Compound	Space group	System	experiment	Method	Remark	Result
TaSbO5	Amm2, no. 38	-	-	GGA-PBEsol	-	heat of formation -2.1 eV per atom
AlB4N3As2	Cm	-	-	rev-vdW-DF2	-	heat of formation -0.3 eV per atom
Zn7Se2Te5	R3m	-1.6% biaxial strain in the (0001) plane	-	GGA-PBE	-	me* 0.09 mₑ
GeSnBr2I2	R3m	+1.2% uniaxial strain along [1-100]	-	rev-vdW-DF2	-	theoretical E_gap 1.7 eV
Mg3S2Se	P3m1	-	-	PET-MAD-S 1.6 (machine-learned potential)	-	heat of formation -1.6 eV per atom
Ca2ZrSnO6	Fm-3m, no. 225	-	-	GGA-PBEsol	-	volume per atom 13 Å³ per atom
Ta3IrSi4	Pm, no. 6	-	-	GGA-PBE	-	average DOS within approximately ±0.2 eV of the Fermi level 0.364 states/eV per atom
Ti4GeSi	P-6m2, no. 187	-	-	PET-OMat-S (machine-learned potential)	-	C44 75.26 GPa; ν_VRH 0.266; longitudinal sound velocity vl (polycrystalline) 6.670 km s⁻¹; aggregate shear-wave velocity VS 3.767 km s⁻¹; Debye temperature (elastic) 500.6 K
BaCuGaP2	I-4m2, no. 119	-0.5% uniaxial strain along [100]	-	SevenNet-0 (machine-learned potential)	-	volume per atom 21 Å³ per atom
Pb2CGe	Cm, no. 8	-	-	PET-MAD-S 1.6 (machine-learned potential)	-	Voigt–Reuss–Hill shear modulus 27.53 GPa; isotropic Young's modulus in the Voigt–Reuss–Hill (VRH) scheme 71.27 GPa; ν_VRH 0.294; longitudinal sound velocity vl (polycrystalline) 3.363 km s⁻¹; aggregate shear-wave velocity VS 1.816 km s⁻¹; Debye temperature (elastic) 206.9 K
2H-SiC	P63mc	started as wurtzite	SiC (3C, F-43m): smallest direct gap 6.0 eV (298 K)	r²SCAN+D4	-	theoretical Eg (direct) 4.491 eV
Zr4CN3	Pm-3m, no. 221	+2.4% biaxial strain in the (001) plane, other dimensions held	-	GGA-PBE	-	theoretical E_gap 0.0 eV
Mg4TeSe3	R3m, no. 160	-	-	RPBE	-	me* 0.20 mₑ
Hf2CSi	Pmmn, no. 59	at 3 GPa	-	GGA-PBEsol	-	volume per atom 15 Å³ per atom
BaSrTi2O6	Fm-3m	-	Ba0.5Sr0.5TiO3 (alloy, Pm-3m): optical gap 3.96 eV (film)	mBJ	-	theoretical E_gap 2.8 eV
Cd4SeTe3	R-3m, no. 166	-	-	GGA-PBE	-	heat of formation -0.3 eV per atom
GdRhB2	Pnma, no. 62	-	-	PBE+U	-	heat of formation -0.6 eV per atom
HfZr2TiO8	Pmm2, no. 25	at 12 GPa	-	CHGNet 0.3.0 (machine-learned potential)	-	volume per atom 10 Å³ per atom
NaFeO2	C2/m, no. 12	-2% uniaxial strain along [001]	-	GGA-PBEsol	-	longest Na bond length in the first coordination shell 2.348 angstrom; average transverse strain 0.364 %
Co	Fm-3m	-	saturation moment per atom 1.7 μB (fcc, bulk phase value)	LDA	-	magnetic moment 1.6 μ_B/atom
Cd2SeTe	R3m, no. 160	+3% biaxial strain in the (0001) plane, other dimensions held	-	GGA-PBE	-	avg. NN distance rNN 2.788 angstrom; minimum first-shell distance around Cd 2.712 angstrom; longest Cd bond length in the first coordination shell 2.899 angstrom
Pt3PdSi4	Pm	-1.2% biaxial strain in the (100) plane	-	r²SCAN+rVV10	-	average DOS within approximately ±0.2 eV of the Fermi level 0.225 states/eV per atom
ScGa2In3N6	Cm, no. 8	-	-	PET-MAD-S 1.6 (machine-learned potential)	-	Voigt–Reuss–Hill shear modulus 65.31 GPa; isotropic Young's modulus in the Voigt–Reuss–Hill (VRH) scheme 171.2 GPa; ν_VRH 0.311; longitudinal sound velocity vl (polycrystalline) 6.249 km s⁻¹; aggregate shear-wave velocity VS 3.274 km s⁻¹; Debye temperature (elastic) 453.2 K
SnSiO4	Cmmm, no. 65	-1.5% biaxial strain in the (001) plane	-	rigid-ion Morse (force field)	without LO-TO splitting	highest phonon wavenumber at q = 0 (without LO–TO splitting) 973 1/cm